Simulation summary

formula & space group & method & result \\
\hline
Al2C5Na2Si3 & No. 160 & HSE06 hybrid DFT & calculated direct gap Eg^dir 2.19 eV; crystallographic density Dx 2.87 g/cc; energy relative to competing phases 243 meV/atom \\
Y2MgNi2 & P4/mbm & r2SCAN+rVV10 & crystallographic density Dx 5.31 g/cc; energy relative to competing phases 7 meV/atom; atomisation energy per atom 4.37 eV per atom; DOS at the Fermi level 0.70 per eV per atom \\
Ba2Co4La2O11 & No. 47 & r2SCAN meta-GGA & crystallographic density Dx 6.65 g/cc; energy relative to competing phases 22 meV/atom; atomisation energy per atom 5.57 eV per atom \\
HfS4V2 & No. 18 & r2SCAN meta-GGA & crystallographic density Dx 5.34 g/cc; energy relative to competing phases 17 meV/atom; atomisation energy per atom 5.45 eV per atom \\
Al3Co2Si3 & No. 119 & r2SCAN meta-GGA & magnetization M 0.0 μ_B/atom \\
CsLiO6Os2 & No. 194 & r2SCAN meta-GGA & crystallographic density Dx 7.41 g/cc; energy relative to competing phases 108 meV/atom; atomisation energy per atom 4.92 eV per atom \\
AuAsO3 & C2/m & HSE06 hybrid DFT & magnetization M 0.0 μ_B/atom \\
CoMoSi & No. 63 & r2SCAN meta-GGA & E_f -0.4 eV per atom \\
Cs7F11Mn2 & No. 65 & r2SCAN+U & energy relative to competing phases 51 meV/atom \\
MgP2Ru2 & No. 139 & DFT (PBE) & calculated bandgap 0.0 eV \\
Be2H7La & No. 1 & r2SCAN meta-GGA & crystallographic density Dx 2.67 g/cc; atomisation energy per atom 3.09 eV per atom \\
Al3Os2 & No. 139 & DFT (PBE) & average volume per atom 14 A^3/atom \\